First-principles data

ωB97X-D3(BJ) run on gaseous RuOF, name: fluorooxoruthenium (remark: a ground state's spin is unsure) finished: zero-point vibrational energy (ZPVE) = 0.119 eV
ωB97M-V/SMD//B3LYP-D4 run on intermediate in the aqueous cleavage of the Si-H bond of Si(SiH3)(PH2)(OH)-H (a cluster model of silicon with phosphorus) by HF2⁻, 3 further explicit waters, etchant at 1 mol/L, associative path; at this point: adduct finished: WBI of the Si–H bond to the leaving group = 0.89, IAO-derived charge of the silicon center = 0.89 e, partial charge on the leaving hydrogen from intrinsic atomic orbital analysis = -0.19 e, WBI(Si–F, new bond) = 0.36
rev-vdW-DF2//r2SCAN+rVV10 run on otherwise H-covered Si(001) with a (2×1) reconstruction, reaction GeH2* → Ge* + H2(g) (elimination from an adsorbed fragment; the group's H leaves with one of its own H atoms) bridging neighbouring atoms of two dimers in one row (Si and Si), 2.36 nm² supercell (remark: not checked against measurements) finished: ΔE_rxn (separated products) = 0.46 eV, energy of reaction to the adsorbed products (desorption not included) = 0.43 eV, energy needed to release the adsorbed product into the gas phase = 0.02 eV
RPBE-D3(0) on r2SCAN+rVV10 geometries run on one H2 molecule on free-standing graphene with a single C vacancy (remark: r2SCAN+rVV10 missed its lab check on the few such cases measured; the molecule can also react with the sheet) finished: adsorption energy E_ads in the physisorbed state (negative when bound) = -0.064 eV
scalar-relativistic PBE0 run on isolated neutral Ar–La diatomic system, collision: head-on, energy: CM frame, electronic state: lowest found (remark: not checked against measurements) finished: closest-approach distance at 1000 eV = 0.598 Å, closest-approach distance at 3000 eV = 0.4092 Å
r2SCAN + Boltzmann transport with a constant mean free path run on Lu2Pd2Pb [P4/mbm, #127], relaxed using the r2SCAN functional (remark: this method missed its lab check; the bands' parts of the mean Hall coefficient nearly cancel, so unequal scattering could change even its sign) finished: ordinary Hall coefficient R0 at 295 K in a weak field parallel to a (negative for electron-like carriers) = 0.482 ×10⁻¹⁰ m³/C, ordinary Hall coefficient R0 in the low-field limit (T = 295 K, H ∥ c, negative for electrons) = -0.194 ×10⁻¹⁰ m³/C, orientationally averaged weak-field ordinary Hall coefficient at 295 K = 0.257 ×10⁻¹⁰ m³/C
r2SCAN+rVV10 run on isolated slab with 12 metal-atom layers built from bulk P21/c HfO2 in the (101) orientation, zero adsorbate coverage (remark: the same calculation in HSE06 missed its lab check; the k-mesh can miss a band edge) finished: bulk-referenced ionization potential (average of the two surfaces) = 6.27 eV
r2SCAN with HSE06 band edges run on PbZrO3 [Pbam], Sn on Pb's site, on the 4g site with 4 O neighbours at a mean 2.50 Å (remark: such peaks were too low in GaN) finished: peak photon energy emitted if electron capture by the +2 charge state is radiative = 0.77 eV
r2SCAN+rVV10 run on (0001)-oriented β-Si3N4 with 6.0 NH2 and 6.0 NH surface species per nm², band of the Si-N stretch of NH bonded to Hf and Si (mixed with the motion of the slab's own bonds; one mode per cell) at the reacting site after the step N-H* + Hf(NMe2)4 → N-Hf(NMe2)3* + HNMe2, 1.5 nm² surface cell (remark: not checked against measurements; the product may have lower forms) finished: IR intensity per cell with the field normal to the surface = 95 km/mol
transition-state theory on HSE06-D3(BJ)//r2SCAN+rVV10 run on hydroxylated monoclinic ZrO2(-111) facet bearing 4.5 bridging OH groups per square nanometer, tetrakis(dimethylamido)hafnium adsorbed, 1.33 nm² surface unit cell, gas-phase pressure of 10 Pa (remark: not checked against measurements; includes a rearrangement of the surface) finished: log10 of the fractional coverage of physisorbed or chemisorbed intact molecules in equilibrium with the gas at 250 °C, not counting reactions = 0.0
transition-state theory on ωB97M-V//r2SCAN+rVV10 run on α-cristobalite SiO2(101) with 4.9 single silanols per nm², reaction O-WF5* + Si2H6 → O-WHF4* + SiH2(SiH3)F (ligand swap with a co-reactant; following O-H* + WF6 → O-WF5* + HF; the grafted W is bonded to one O of the surface), 1.63 nm² cell (remark: not checked against measurements) finished: log10 of the rate constant in s⁻¹ from the adsorbed state at 300 °C = 1.0, log10 of the rate constant in s⁻¹ from the adsorbed state at 400 °C = 2.5
rev-vdW-DF2 run on the reaction Ir(CH2CHCH2)3* + O* → Ir(CH2CHCH2)2(CH2CHCH)* + OH* on Ir(211) finished: length of the breaking C-H bond in the transition state = 1.43 Å, length of the forming H-O bond in the transition state = 1.23 Å, ν‡ (magnitude of the imaginary frequency, fixed slab) = 1574 1/cm, net QTAIM charge on the adsorbate in the transition state = -0.79 e, ZPE correction to Ea,fwd = -0.08 eV
harmonic transition-state theory on r2SCAN+rVV10//rev-vdW-DF2 run on loss of one F atom from adsorbed SiF3I to the surface, forming SiF2I* and F*, on Si-terminated MoSi2(112) in the tetragonal phase (remark: the same calculation in rev-vdW-DF2 missed its lab check on barriers; only an estimate, as no saddle converged) finished: log10 k_fwd (s⁻¹) at 200 °C = 4.4, log10 k_fwd (s⁻¹) at 300 °C = 5.7, log10 k_fwd (s⁻¹) at 400 °C = 6.7, 300 °C reverse rate constant per site at unit coverages, log10(k/s⁻¹) = -4.4, log₁₀ of the surface reaction probability per collision from the gas phase at 300 °C = -7.3
transition-state theory with Eckart tunneling on ωB97M-V//ωB97X-D3(BJ) run on homogeneous gas-phase protolytic reaction between SiBr4 and CH3OH producing SiBr3OCH3 and HBr (remark: this method missed its lab check on rates) finished: log10 of the per-collision reaction probability at 100 °C in the high-pressure limit = -13.1, log10 of the per-collision reaction probability at 200 °C in the high-pressure limit = -11.4, log10 of the per-collision reaction probability at 300 °C in the high-pressure limit = -10.3, log10 of the per-collision reaction probability at 400 °C in the high-pressure limit = -9.4
B3LYP-D4/C-PCM with no outer waters run on aqueous species Pt(OH)4²⁻, SP-4 geometry, singlet spin state finished: harmonic frequency of the highest-energy normal mode = 3789 1/cm
HSE06 run on ordered Hf0.5Zr0.5O2 [Pc, #7], zirconium–oxygen divacancy, chemically ordered alloy, most stable configuration at every charge state (remark: not checked against measurements) finished: relaxation volume at charge -3, Fermi level at the top of the valence band = 6.7 Å^3, relaxation volume ΔV_rel of the -3 charge state, Fermi energy at the conduction band edge = 1.5 Å^3
HSE06 on r2SCAN geometries run on lithium niobate (LiNbO3) [R3c, #161], cleavage on the (11-20) plane, LiNbO3-type structure, a corrugated cut whose sides interlock by 0.73 Å, with O outermost on both sides (remark: not checked against measurements; a lower structure may be missing) finished: relaxed work of separation W_sep in the 1×1 surface cell (both surfaces combined) = 2.06 J m⁻²
ωB97M-V//PBE0-D3(BJ) run on gas-phase reaction SiMe(OMe)3 + H2O → SiMe(OH)(OMe)2 + MeOH (remark: not checked against measurements) finished: reaction enthalpy ΔHr at T = 298 K = 1.6 kJ/mol, ΔG (298 K, 1 bar) = -3 kJ/mol, ΔG (500 K, 1 bar) = -8 kJ/mol, ΔG (700 K, 1 bar) = -13 kJ/mol
LAK + Boltzmann transport with a constant mean free path run on MnP-type tungsten phosphide [Pnma, #62], DFT-r2SCAN optimised structure, b0 < a0 < c0 (remark: the same calculation in r2SCAN missed its lab check; so anisotropic that a polycrystal's value can lie far from the mean) finished: 1/(e·abs(mean RH)) at 295 K = 3.03 ×10²² cm⁻³, μH/λ at 295 K (mean free path λ in nm) = 1.14 cm²/Vs
r2SCAN-D4//ωB97X-D3(BJ) run on gas-phase dissociation WF5(SMe) → WF4(SMe) + F (remark: not checked against measurements) finished: bond cleavage energy at 0 K = 4.49 eV
r2SCAN+rVV10 run on wurtzite Al0.83Sc0.17N doped with 2.08% In on the cation sites, cell and ions relaxed to zero stress, single Al39Sc8InN48 SQS cell finished: ε⊥^S (static, E ⊥ c) = 8.69, static dielectric constant along c at fixed strain = 10.85
LAK on r2SCAN geometries run on a-In-Zn-O (cation ratio In:Zn = 1:3), O atom (bonded to 1 In and 3 Zn at 1.94 to 2.40 Å), quenched structure 1, no defects (remark: such values missed their lab check; a learned potential made the glass) finished: ¹⁷O C_Q = 4.83 MHz
transition-state theory on optB88-vdW//r2SCAN+rVV10 run on Mo(110) (clean surface), reaction Ru(tmm)(CO)3 → Ru(tmm)(CO)2* + CO* (Ru(tmm)(CO)3 = tricarbonyl(trimethylenemethane)ruthenium) at a full inhibitor layer of pyridine (bound by pyridine → C5H4N* + ½ H2; 4.6 per nm²), 1.54 nm² surface unit cell, gas-phase pressure of 10 Pa (remark: not checked against measurements; from a constrained structure, not a true saddle; the final products' energy is unknown; with estimated vibrations) finished: log₁₀ of the net reaction rate per surface site (s⁻¹) at 150 °C, side reactions ignored = -31.4, log₁₀ of the net reaction rate per surface site (s⁻¹) at 250 °C, side reactions ignored = -26.0, log₁₀ of the net reaction rate per surface site (s⁻¹) at 350 °C, side reactions ignored = -22.2
r2SCAN on HSE06 geometries run on wurtzite gallium nitride [P6_3mc, #186], Si incorporated on the N sublattice, charge 0, spin 1/2, about C1 symmetry, nucleus: Si with 4 Ga at 2.22 to 2.31 Å, part of the defect and with the most spin (remark: the isotropic part lacks core polarization) finished: Fermi-contact hyperfine coupling a for silicon-29 = -29.7 MHz, ²⁹Si dipolar hyperfine coupling T (A∥ = a_iso + 2T) = -59.4 MHz
LAK on r2SCAN geometries run on amorphous InGaZnO4 (a-InGaZnO4), O atom (bonded to 1 Ga and 2 Zn; 2.84 Å from the defect) at an O vacancy holding two H (charge +2; as one H on metal and a hydroxyl; the missing O was bonded to 3 In and 1 Ga; nearest metals In at 2.1 Å, In at 2.2 Å, Ga at 2.3 Å, In at 2.4 Å and Ga at 3.4 Å) (remark: such values missed their lab check; a learned potential made the glass) finished: ¹⁷O C_Q = 4.75 MHz
r²SCAN run on amorphous mixed oxide of indium, gallium and zinc in the atomic proportions 2:1:2, O atom (neighbours Zn at 1.99 Å (which has 4 O), In at 2.05 Å (4 O), In at 2.12 Å (5 O), Zn at 2.12 Å (4 O); 3.0 Å from the defect) at an O vacancy (charge 0; the missing O was bonded to 1 In, 1 Ga and 1 Zn; nearest metals Ga at 1.6 Å, Zn at 1.6 Å, In at 2.0 Å, In at 3.5 Å and Ga at 3.6 Å) (remark: such values missed their lab check; a learned potential made the glass) finished: ¹⁷O C_Q = 3.45 MHz, electric-field-gradient (EFG) asymmetry η = 0.23
r2SCAN+rVV10 run on bare Ru(0001) slab, C atom (in C3H9Si; bonded to 3 H and Si, and to Ru of the surface; one of 2 alike) of reacted SiHMe3 (split into C3H9Si (on Ru) and H (on Ru)), adsorbate coverage of 0.99 per nm² (remark: other products may be lower) finished: shortest C–H bond length = 1.09 Å, largest bonded C–H distance = 1.13 Å, C–Si bond length = 1.93 Å, interatomic distance of the C-Ru bond (adsorbate to substrate) = 2.51 Å, vertical offset Δz from the highest non-H atom of the pre-adsorption surface = 2.6 Å
r²SCAN run on cerium-doped Hf0.5Zr0.5O2 in the polar Pca2_1 phase, Ce on 6.25% of cation sites, lattice-matched to the polar phase's (001) plane under +1% biaxial strain, own minimum-energy orientation, cation disorder from a single Hf15Zr15Ce2O64 SQS (remark: not checked against measurements) finished: minimum pseudocubic lattice parameter = 5.053 Å, length of the middle pseudocubic axis = 5.129 Å, pseudocubic long-axis length = 5.339 Å
r2SCAN-D4//ωB97X-D3(BJ) run on the reactant complex of the gas-phase reaction Si(CH3)3(OCH3) + Si(O)(OSiH3)2 → Si(CH3)3(OSi(OCH3)(OSiH3)2), singlet; second reactant: a molecular model of a silanone, which is an Si=O; surface modeled: silica (remark: not checked against measurements) finished: H − H(separated reactants) at 298 K = -138.8 kJ/mol
RPBE run on tungsten (W) [Im-3m, #229], tensile axis ∥ [100], all other σij = 0 finished: true stress at 1% tensile strain = 3.95 GPa, true stress at 2.5% tensile strain = 9.30 GPa, true stress at 5% tensile strain = 16.7 GPa, true stress at 7.5% tensile strain = 22.4 GPa, true stress at 10% tensile strain = 25.9 GPa, true stress at 12.5% tensile strain = 27.0 GPa
unimolecular rate theory on ωB97M-V//PBE0-D3(BJ) run on gaseous BH2F, 10 Pa in 100 Pa N2 (remark: this method missed its lab check on main-group rates) finished: log10 of the total unimolecular decomposition rate constant in s⁻¹ at 100 °C, one-step channels = -44.2, log10 of the total unimolecular decomposition rate constant in s⁻¹ at 200 °C, one-step channels = -32.5, log10 of the total unimolecular decomposition rate constant in s⁻¹ at 300 °C, one-step channels = -24.9, log10 of the total unimolecular decomposition rate constant in s⁻¹ at 400 °C, one-step channels = -19.5
harmonic transition-state theory on RPBE//rev-vdW-DF2 run on AlFI3(ads) → AlI3(ads) + F(ads) on Al-terminated Al3Ti(110) (remark: the path may rise further; only an estimate, as no saddle converged; further bonds break past the saddle) finished: log10 k_fwd (s⁻¹) at 200 °C = 1.6, log10 k_fwd (s⁻¹) at 300 °C = 3.6, log10 k_fwd (s⁻¹) at 400 °C = 4.9, 300 °C reverse rate constant per site at unit coverages, log10(k/s⁻¹) = 1.0